Simulation summary

ωB97M-V//ωB97X-D3(BJ) predicts that anion fragmentation (Nb(SiH3)Cl4⁻ → NbCl4 + SiH3⁻, gas phase) (remark: not checked against measurements) has a dissociation energy at 0 K of 2.87 eV.
ωB97M-V//ωB97X-D3(BJ) gives the gas-phase dissociation SeO(OH)⁻ → SeO + OH⁻ (remark: not checked against measurements) a dissociation energy at 0 K of 2.30 eV.
ωB97M-V//ωB97X-D3(BJ) predicts that the gas-phase dissociation MoCp(allyl)(CO)⁻ → MoCp(allyl)⁻ + CO (remark: not checked against measurements; a ground state's spin is unsure) has a dissociation energy at 0 K of 2.26 eV.
ωB97M-V//ωB97X-D3(BJ) gives bond cleavage in gaseous MoOCl4⁻ yielding MoCl4⁻ and a neutral O atom (remark: not checked against measurements; unsure, as CCSD(T) disagrees) a dissociation energy at 0 K of 6.06 eV.
ωB97M-V//ωB97X-D3(BJ) gives the gas-phase dissociation HfCpCl2⁻ → HfCl2 + Cp⁻ (remark: not checked against measurements; a ground state's spin is unsure) a dissociation energy at 0 K of 3.48 eV.
ωB97M-V//ωB97X-D3(BJ) predicts that the gas-phase dissociation ScCl3(NH3)⁻ → ScCl3⁻ + NH3 (remark: not checked against measurements) has a dissociation energy at 0 K of 0.37 eV.
ωB97M-V//ωB97X-D3(BJ) gives the gas-phase dissociation B(CH2SiMe3)Cl2⁺ → B(CH2SiMe3)Cl⁺ + Cl (remark: not checked against measurements) a dissociation energy at 0 K of 1.73 eV.
ωB97M-V//ωB97X-D3(BJ) predicts that the gas-phase dissociation Ta(O)H(OiPr)2⁺ (rearranged) → Ta(O)H(OiPr) + OiPr⁺ (rearranged) (remark: not checked against measurements) has a dissociation energy at 0 K of 3.77 eV.